Simulation summary

The reaction TiBr4 → TiBr3* + Br* on Cu(111) (clean surface) (supercell area 0.88 nm², p_gas = 10 Pa) was studied in transition-state theory on optB88-vdW//r²SCAN+rVV10 (remark: r2SCAN+rVV10 missed its lab check on sticking probabilities; a lower path may exist; a structure isn't fully relaxed; the product can fall back, so it assumes a further step that takes 1 s), where its log10 of the net rate per site in s⁻¹, ignoring competing reactions (150 °C) equals 1.1, its log10 of the net rate per site in s⁻¹, ignoring competing reactions (250 °C) equals 0.0, its log10 of the net rate per site in s⁻¹, ignoring competing reactions (350 °C) equals -2.0 and its log10 of the net rate per site in s⁻¹, ignoring competing reactions (450 °C) equals -3.4. The reaction W(CO)6 → W(CO)5* + CO on amorphous Si3N4 with 4.3 NH2 and 4.3 NH per nm² (1.16 nm² cell, gas at 10 Pa) was studied in transition-state theory on HSE06-D3(BJ)//r²SCAN+rVV10 (remark: r2SCAN+rVV10 missed its lab check on sticking probabilities; its edge-sharing tetrahedra may be unusually reactive; one patch of a glass that a learned potential made; the slab has a lower form; with estimated vibrations), where its log10 of the net rate per site in s⁻¹, ignoring competing reactions (150 °C) equals -9.2, its log10 of the net rate per site in s⁻¹, ignoring competing reactions (250 °C) equals -7.6, its log10 of the net rate per site in s⁻¹, ignoring competing reactions (350 °C) equals -6.4 and its log10 of the net rate per site in s⁻¹, ignoring competing reactions (450 °C) equals -5.6.